Calculated properties

r²SCAN predicts that VOF3 (vanadium(V) oxyfluoride) [P4_1] has a V 3d orbital occupancy per atom of 2.8, an occupied V 3d band centre relative to the VBM of -2.73 eV, an O 2p orbital occupancy per atom of 4.3, an occupied O 2p band centre relative to the VBM of -1.17 eV, a F 2p orbital occupancy per atom of 5.5 and an occupied F 2p band centre relative to the VBM of -2.31 eV.
r2SCAN+rVV10 predicts that rubidium barium uranium sulfide (Rb2Ba2US6) [C2/m] has a m*_DOS (electrons) of 29 m₀, a conduction band effective density of states Nc at room temperature of 4e+21 cm^-3, an energy separation to the next conduction band of 0.33 eV, an effective hole mass of 2.1 m₀, a hole DOS effective mass of 3.8 m₀ and a valence-band effective DOS at room temperature of 1.8e+20 cm^-3.
r2SCAN+rVV10 gives lead plutonium telluride (Pb4PuTe5) [I4/mmm] a volume per atom of 34.0 Å3/atom.
r2SCAN+U gives alpha-silver neptunyl(V) selenite an E_form of -1.83 eV atom⁻¹.
r²SCAN gives intermetallic Sr2Ag7In [P-4m2] an E_form of -0.19 eV atom⁻¹.
r²SCAN gives lanthanum zinc platinum oxide (La2ZnPtO6) [C2/m] an electron m* (∥ b) of 0.93 m₀, an effective mass mn* for electrons 13° away from [10−1] of 1.3 m₀ and an effective mass mn* for electrons 22° away from [101] of 1.7 m₀.
r²SCAN gives Tm2SiO5 [P21/c] a me* of 0.53 m₀.
r²SCAN gives CoP2 (cobalt diphosphide) [Pnnm] a Co 3d PDOS at EF (states/eV/Co atom) of 0.45 and a P 3p PDOS at EF (states/eV/P atom) of 0.17.
r2SCAN+U+rVV10 predicts that rubidium lithium manganese iodide (RbLiMnI4) [I-4] has a volume per atom of 41.0 Å3/atom.
r²SCAN predicts that intermetallic SrLa3Zn2 [P4/mmm] has an elastic modulus c11 of 56.1 GPa, an elastic modulus c12 of 23.5 GPa, an elastic modulus c13 of 19.9 GPa, an elastic modulus c33 of 36.7 GPa, an elastic modulus c44 of 17.7 GPa and an elastic modulus c66 of 23.4 GPa.
HSE06 gives KRb2SbSe4 [I-42m] a computed band gap Eg of 2.51 eV.
r²SCAN gives intermetallic Sc14HfIn [P4/mmm] a DOS at the Fermi level (SOC included) of 1.24 per eV per atom.